Simulation summary

Zn2TiF8 (C2/m) by DFT-r2SCAN → average net Bader charge per Zn atom 1.55 e, average net Bader charge per Ti atom 2.56 e, average net Bader charge per F atom -0.71 e
Pd12Au3Ge (P4/mmm, #123) by DFT-r2SCAN → average net Bader charge per Pd atom 0.00 e, average net Bader charge per Au atom -0.16 e, average net Bader charge per Ge atom 0.53 e
Cr2CoB2 (P4/mbm, #127) by DFT-r2SCAN → average net Bader charge per Cr atom 0.93 e, average net Bader charge per Co atom -0.05 e, average net Bader charge per B atom -0.90 e
Nb2VRu5B2 (P4/mbm, #127) by DFT-r2SCAN → average net Bader charge per Nb atom 1.36 e, average net Bader charge per V atom 1.14 e, average net Bader charge per Ru atom -0.65 e, average net Bader charge per B atom -0.29 e
Sc3IrGe2 (Pnma) by DFT-r2SCAN → average net Bader charge per Sc atom 1.54 e, average net Bader charge per Ir atom -1.84 e, average net Bader charge per Ge atom -1.39 e
Pd3Zn4 (R-3m, #166) by DFT-r2SCAN → average net Bader charge per Pd atom -0.57 e, average net Bader charge per Zn atom 0.43 e
Mg4AgGa (C2/m, #12) by DFT-r2SCAN → average net Bader charge per Mg atom 1.00 e, average net Bader charge per Ag atom -2.07 e, average net Bader charge per Ga atom -1.93 e
Rb2GeCl5F (I4mm, #107) by r2SCAN+rVV10 → average net Bader charge per Rb atom 0.88 e, average net Bader charge per Ge atom 2.10 e, average net Bader charge per Cl atom -0.62 e, average net Bader charge per F atom -0.75 e
Ba(ClO4)2 (Fddd, #70) by DFT-r2SCAN → average net Bader charge per Ba atom 1.78 e, average net Bader charge per Cl atom 3.40 e, average net Bader charge per O atom -1.07 e
ordered ScHf0.25Zr0.75 (C2/m, #12) by DFT-r2SCAN → average net Bader charge per Sc atom 0.99 e, average net Bader charge per Hf atom -1.47 e, average net Bader charge per Zr atom -0.83 e
BaNb2O6 (Pmma, #51) by DFT-r2SCAN → average net Bader charge per Ba atom 1.69 e, average net Bader charge per Nb atom 2.90 e, average net Bader charge per O atom -1.25 e
ZrCrRuAl (F-43m, #216) by DFT-r2SCAN → average net Bader charge per Zr atom 1.34 e, average net Bader charge per Cr atom -0.01 e, average net Bader charge per Ru atom -2.30 e, average net Bader charge per Al atom 0.97 e